Calculated properties

Q: What does DFT (r2SCAN) give for FrCo$_{5}$Se$_{8}$ (space group C2/m)?
A: The density of states at the Fermi energy including spin-orbit interaction is 0.12 per eV per atom.

Q: What does DFT (r2SCAN) give for Ni$_{2}$Pd$_{3}$Pt$_{3}$ (space group Immm)?
A: The density of states at the Fermi energy including spin-orbit interaction is 0.85 per eV per atom.

Task: estimate the DFT (r2SCAN) result for BaPtZn$_{2}$Sn (space group I4mm).
Answer: density of states at the Fermi energy including spin-orbit interaction 0.42 per eV per atom

Task: estimate the DFT (r2SCAN) result for ScPt$_{3}$Zn$_{2}$ (space group P4/mmm).
Answer: density of states at the Fermi energy including spin-orbit interaction 0.27 per eV per atom and cohesive energy including spin-orbit coupling 4.55 eV atom⁻¹